orthorhombic Pt2PdZnO6 [Cmmm, #65], (100)-oriented surface / r²SCAN / γ_surf 1.8 J/m^2